When HfZrCdAg (P4mm) is calculated with r2SCAN, the electrical resistivity at 300 K is 18 μΩ-cm. We ran r2SCAN on SnTiLi4O6 (No. 12) and found that its average nearest-neighbor distance around Sn (CN = 6) is 2.067 angstrom and its average nearest-neighbor distance around Ti (CN = 6) is 1.980 angstrom. When MgS (No. 186) (at 10 gigapascals) is calculated with PBEsol+D3(BJ), the calculated minimum vertical band gap is 3.940 eV. When AlB3N4 (No. 115) is calculated with DD-r2SCANH, the calculated VBM–CBM gap is 5.5 eV. When SnInSb (No. 216) is calculated with HSE06, the calculated VBM–CBM gap is 0.0 eV. In the lab, MgGeO3 (phase not stated) shows a formation enthalpy of -2.5046 eV/atom (298 K). When ilmenite-type MgGeO3 (R-3) is calculated with optPBE-vdW, the enthalpy of formation is -2.3 eV/atom. We ran MACE-MPA-0 (machine-learned potential) on Hg5Se3Te2 (No. 160) and found that its enthalpy of formation is -0.2 eV/atom. When CuRh2Ta (No. 47) is calculated with HSE06, the near-Fermi-level density of states (DOS, window half-width ≈ 0.2 eV) is 0.169 states/eV per atom, the average Fermi velocity is 4.996 10⁵ m/s, the Voigt–Reuss–Hill shear modulus is 97.09 GPa, the VRH-averaged elastic modulus E is 255.1 GPa, the ν_VRH is 0.314 and the polycrystalline longitudinal sound velocity is 5.224 km/s. We ran r2SCAN on Cs2SrCl4 (I4/mmm) (remark: without LO-TO splitting) and found that its top zone-centre optical mode is 258 cm-1. When Au3GaBi2 (I4/mmm) is calculated with optB88-vdW, the average volume per atom is 25 Å^3/atom. When Mg2CdSe3 (No. 71) is calculated with PET-MAD-S 1.6 (machine-learned potential), the average volume per atom is 21 Å^3/atom. When BaInAl2Ge (Imm2) is calculated with r2SCAN, the electron-phonon coupling constant λ is 0.457 and the average distance an electron travels between collisions at 300 K is 7.580 nm.